YPt5Pd2 (Pbam), Au substituting for Pd, 1 in 8 by HSE06 -> substitutional energy 0.25 eV
In4P3As (I212121), Ge substituting for As, 1 in 4 by GAM (remark: doubtful: it includes the strain energy of another functional's geometry) -> substitutional energy 1.46 eV
Ge5Si4C (Imm2), Ga substituting for Si (site 1 of 4), 1 in 20 by PET-OMat-S (machine-learned potential) -> substitutional energy 0.06 eV
MgAl2O4 (Cmcm), Co substituting for Mg, 1 in 6 by PBEsol -> substitutional energy 4.88 eV
ordered Zr0.5Ti0.5Se2 (P2/m, #10), tin substitutional on selenium (Sn(Se)) (next to 1 Ti and 2 Zr), 1 in every 16 substituted by LDA (remark: doubtful: it includes the strain energy of another functional's geometry) -> substitutional energy 2.26 eV
MgPt5Pd2 (C2/m, #12), nickel substitutional on palladium (Ni(Pd)), 1 in every 8 substituted by HSE06 -> substitutional energy 0.52 eV
Hf10In3Sb3 (P-62m, #189), gallium substitutional on indium (Ga(In)), 1 in every 6 substituted by r²SCAN -> substitutional energy -0.82 eV
YCuO3 (Pnma, #62), barium substitutional on yttrium (Ba(Y)), 1 in every 8 substituted by PBEsol -> substitutional energy 4.71 eV
Y3AlO (R-3m, #166), iron substitutional on aluminum (Fe(Al)), 1 in every 7 substituted by r²SCAN -> substitutional energy 1.43 eV
MnRh2S4 (I4_1/amd, #141), platinum substitutional on rhodium (Pt(Rh)), 1 in every 8 substituted by MACE-MPA-0 (machine-learned potential) -> substitutional energy 0.44 eV
NaInTiF6 (P312, #149), chlorine substitutional on fluorine (Cl(F)), 1 in every 18 substituted by LDA (remark: doubtful: it includes the strain energy of another functional's geometry) -> substitutional energy 2.30 eV
β-MoGe2 (I4/mmm, #139), beryllium substitutional on germanium (Be(Ge)), 1 in every 18 substituted by PBEsol -> substitutional energy 0.53 eV